DFT results

We ran r²SCAN+rVV10 shifted to the HSE06 gap on ErBiCl6 [C2] and found that its RI (λ = 589 nm, ⊥ ab plane) is 1.92, its refractive index na at 589 nm is 1.98 and its refractive index along the b axis at 589 nm is 1.99.

When Sr2GeSb2 [P21/c, #14] is calculated with r²SCAN+rVV10, the minimum Ge–Ge interatomic distance is 2.45 Å, the distance between the nearest germanium and antimony atoms is 2.60 Å, the distance between the nearest strontium and germanium atoms is 3.30 Å and the distance between the nearest strontium and antimony atoms is 3.31 Å.

When CaLa2Bi9 [P4/mmm] is calculated with r²SCAN+rVV10, the average Bader volume of Ca is 15.4 Å^3, the average Bader volume of La is 24.0 Å^3 and the average Bader volume of Bi is 33.7 Å^3.

When Y2Sn intermetallic [P-62m, #189] is calculated with DFT (r2SCAN), the number of 4d electrons per yttrium atom in filled states is 2.0, the occupied Y 4d band center relative to the Fermi level is -1.64 eV, the number of 5s electrons per tin atom in filled states is 1.3, the occupied Sn 5s band center relative to the Fermi level is -7.55 eV, the number of 5p electrons per tin atom in filled states is 3.2 and the occupied Sn 5p band center relative to the Fermi level is -2.18 eV.